Task: estimate the r²SCAN+rVV10 result for a free-standing (110) film of 8 cation layers cut from monoclinic (P21/c) HfO2 (with 1 HF taken up on each face per 38 Å² cell) (remark: not checked against measurements; sensitive to the arrangement of H).
Answer: absolute vacuum-level difference between the two surfaces 0.00 eV and ionisation potential shift relative to the clean slab (measured from the bulk valence band maximum, averaged over the two faces) 1.56 eV

Task: estimate the PBEsol on r²SCAN+rVV10 geometries result for an unsupported 5-cation-layer ZrO₂ (101) slab cleaved from the tetragonal P42/nmc phase (indexed on a 3.6 × 3.6 × 5.2 Å cell, with 3 HCl taken up on each face per 45 Å² cell) (remark: not checked against measurements; sensitive to the arrangement of H).
Answer: absolute vacuum-level difference between the two surfaces 0.00 eV